Q: What does DFT (PBEsol) give for the (11-20) facet of PtPd<sub>2</sub>Au (C2/m) (8.3-Å-thick slab)?
A: The work function Φ is 5.15 eV.

Task: estimate the DFT (PBEsol) result for a (001) film of Pt3AgCu8 (about 13 Å thick ({111} on the underlying cubic axes), with Co for the outermost Cu) (remark: doubtful).
Answer: spin polarisation of the electronic states near the Fermi level -53.49 %

Q: What does PBEsol+DMFT give for Ti<sub>2</sub>W<sub>10</sub>Al<sub>3</sub>Cu (Fmm2)?
A: The maximum long-time d-shell magnetic moment in the paramagnetic phase is 0.115 Bohr magnetons, the highest instantaneous on-site magnetic moment of the d electrons is 1.597 Bohr magnetons and the m*/m<sub>band</sub> is 1.030.

Q: What does r2SCAN+D3(BJ) give for ZrTe2 (C2/m)?
A: The lattice parameter along the a axis is 6.900 Å, the cell parameter along the b axis is 3.985 Å and the lattice constant c is 7.347 Å.